Computed values

| formula | system | theory | remark | maximum recoil energy of any Cl target atom [eV] |
|---|---|---|---|---|
| GaN (0001) bearing three Cl atoms for each four Ga atoms of the top layer | one impact of a neutral 25 eV Kr atom, incident along the surface normal, on a trajectory passing 1.42 Å from the Cl atom 1.8 Å above the top and 0.16 Å from the Ga atom 0.1 Å below the top, substrate at 0 K | r2SCAN molecular dynamics | one trajectory, not a mean | 5.43 |